First-principles data

crystal  space group  theory  calculated smallest valence-to-conduction band separation at the same k-point [eV]  calculated SOC-corrected band gap [eV]
Rb2NpO4(O2)  Immm  HSE06  2.59  2.44